{"compound": "Li2MnHfS4", "space_group": "P2/m, No. 10", "method": "r2SCAN", "effective mass of holes in the b direction [m_0]": 0.60, "hole effective mass along [101] [m_0]": 0.79, "hole effective mass along [10−1] [m_0]": 6.8}
{"compound": "CsBiIn2Cl6", "space_group": "R3, No. 146", "method": "r2SCAN+rVV10", "effective mass of holes in the a–b plane [m_0]": 3.4, "hole mass parallel to the c-axis [m_0]": 18}
{"compound": "Tl3TaSe2S2", "space_group": "Fmm2, No. 42", "method": "r2SCAN+rVV10", "mh* (∥ a) [m_0]": 0.36, "hole mass parallel to the c-axis [m_0]": 0.78, "effective mass of holes in the b direction [m_0]": 1.9}
{"compound": "RbSb(SO4)F2", "space_group": "Pna2_1, No. 33", "method": "r2SCAN", "effective mass of holes in the b direction [m_0]": 1.3, "hole mass parallel to the c-axis [m_0]": 6.1, "mh* (∥ a) [m_0]": 7.7}
{"compound": "CuCrHfS4", "space_group": "Cm, No. 8", "method": "r2SCAN", "mh* (20° from c*) [m_0]": 0.98, "effective mass of holes in the b direction [m_0]": 1.4, "mh* at 4° from [10−1] [m_0]": 1.9}
{"compound": "CsTl2LaF6", "space_group": "R3, No. 146", "method": "r2SCAN", "effective mass of holes in the a–b plane [m_0]": 4.5, "hole mass parallel to the c-axis [m_0]": 8.5}
{"compound": "InAlS3", "space_group": "P21/m", "method": "r2SCAN+rVV10", "hole effective mass mh* at 3° from [001] [m_0]": 0.91, "effective mass of holes in the b direction [m_0]": 3.4, "effective mass of holes at 3° to the bc-plane normal [m_0]": 4.8}
{"compound": "Na3I2Br", "space_group": "I4/mmm", "method": "r2SCAN+rVV10", "effective mass of holes in the a–b plane [m_0]": 1.3, "hole mass parallel to the c-axis [m_0]": 4.2}
{"compound": "Li2IBr·2H2O", "space_group": "Pmm2, No. 25", "method": "r2SCAN+rVV10", "mh* (∥ a) [m_0]": 0.36, "hole mass parallel to the c-axis [m_0]": 3.1, "effective mass of holes in the b direction [m_0]": 8.3}
{"compound": "Cs4ReO5", "space_group": "I4, No. 79", "method": "r2SCAN+rVV10", "effective mass of holes in the a–b plane [m_0]": 5.3, "hole mass parallel to the c-axis [m_0]": 24}
{"compound": "AgMgVO4", "space_group": "I-4", "method": "r2SCAN", "effective mass of holes in the a–b plane [m_0]": 10, "hole mass parallel to the c-axis [m_0]": 6.0}
{"compound": "MgCrAs2O7", "space_group": "P2_1/c, No. 14", "method": "r2SCAN+U", "mh* (14° from c*) [m_0]": 14}
{"compound": "CsThTe2Br", "space_group": "P2_1/m, No. 11", "method": "r2SCAN+rVV10", "hole mass parallel to the c-axis [m_0]": 0.64, "effective mass of holes in the b direction [m_0]": 1.6}
{"compound": "SrTbAuTe3", "space_group": "Cmcm, No. 63", "method": "r2SCAN+rVV10", "mh* (∥ a) [m_0]": 0.18, "hole mass parallel to the c-axis [m_0]": 0.76, "effective mass of holes in the b direction [m_0]": 1.1}
{"compound": "LaSCl (lanthanum sulfide chloride)", "space_group": "P4/nmm, No. 129", "method": "r2SCAN+rVV10", "effective mass of holes in the a–b plane [m_0]": 0.72, "hole mass parallel to the c-axis [m_0]": 5.5}
{"compound": "Cs2Sr3Cl8", "space_group": "C2/m, No. 12", "method": "r2SCAN+rVV10", "effective mass of holes in the b direction [m_0]": 4.9, "mh* at 22° from [10−1] [m_0]": 20, "mh* at 20° from [101] [m_0]": 35}
{"compound": "Sr3C3Te", "space_group": "P-6m2, No. 187", "method": "r2SCAN", "effective mass of holes in the a–b plane [m_0]": 0.74, "hole mass parallel to the c-axis [m_0]": 0.68}
{"compound": "CsTl2ScCl6", "space_group": "R-3, No. 148", "method": "r2SCAN+rVV10", "effective mass of holes in the a–b plane [m_0]": 1.9, "hole mass parallel to the c-axis [m_0]": 7.7}
{"compound": "Na2Mg5(PO4)4", "space_group": "P-1, No. 2", "method": "r2SCAN", "mh* (3° from b) [m_0]": 2.8, "effective mass of holes at 5° to the bc-plane normal [m_0]": 29}
{"compound": "Na3Fe2O6", "space_group": "C2, No. 5", "method": "r2SCAN+U", "effective mass of holes in the b direction [m_0]": 5.1, "effective mass of holes at 2° to the bc-plane normal [m_0]": 11, "hole effective mass mh* at 2° from [001] [m_0]": 16}
{"compound": "La2Ti3O9", "space_group": "P2_1, No. 4", "method": "r2SCAN", "hole effective mass mh* at 3° from [001] [m_0]": 4.7, "effective mass of holes in the b direction [m_0]": 10}
{"compound": "Na2MnHfS4", "space_group": "P2/m, No. 10", "method": "r2SCAN", "effective mass of holes in the b direction [m_0]": 0.77, "mh* at 6° from [101] [m_0]": 2.2, "mh* at 2° from [10−1] [m_0]": 8.4}
{"compound": "Tl3Pr2TmTe6", "space_group": "C2/m, No. 12", "method": "r2SCAN+rVV10", "mh* (3° from c*) [m_0]": 0.18, "effective mass of holes in the plane normal to that direction [m_0]": 0.26}
{"compound": "CdBeTe2", "space_group": "Pmc21", "method": "r2SCAN+rVV10", "mh* (∥ a) [m_0]": 0.20, "hole mass parallel to the c-axis [m_0]": 1.3, "effective mass of holes in the b direction [m_0]": 1.4}
{"compound": "TlCaCo2Cl8", "space_group": "P-1", "method": "r2SCAN+U+rVV10", "mh* (10° from b) [m_0]": 5.0, "mh* (7° from c*) [m_0]": 6.2, "effective mass of holes at 19° to the bc-plane normal [m_0]": 21}
{"compound": "C8H9BrOS", "space_group": "P-1, No. 2", "method": "r2SCAN+rVV10", "hole effective mass along [1−10] [m_0]": 0.87}
{"compound": "ordered CaSe0.5S0.5", "space_group": "P4/mmm, No. 123", "method": "r2SCAN", "effective mass of holes in the a–b plane [m_0]": 0.77, "hole mass parallel to the c-axis [m_0]": 0.89}
{"compound": "LaPtSbO6", "space_group": "P312", "method": "r2SCAN", "effective mass of holes in the a–b plane [m_0]": 3.6, "hole mass parallel to the c-axis [m_0]": 3.0}
{"compound": "FrV(SO4)2", "space_group": "P-3, No. 147", "method": "r2SCAN+U", "effective mass of holes in the a–b plane [m_0]": 3.8}
{"compound": "NaHSe2", "space_group": "P1, No. 1", "method": "r2SCAN", "hole eff. mass (4° from a) [m_0]": 0.25, "effective hole mass at 18 degrees from the direction perpendicular to the a–c plane [m_0]": 3.5, "hole effective mass mh* at 17° from [001] [m_0]": 12}
{"compound": "Na2Nb4O7(SeO3)4", "space_group": "P-1, No. 2", "method": "r2SCAN", "hole eff. mass (4° from a) [m_0]": 1.4, "mh* (4° from c*) [m_0]": 7.7, "mh* (8° from b) [m_0]": 29}
{"compound": "hexagonal Dy(OH)3", "space_group": "P63/m", "method": "r2SCAN", "effective mass of holes in the a–b plane [m_0]": 2.3, "hole mass parallel to the c-axis [m_0]": 0.66}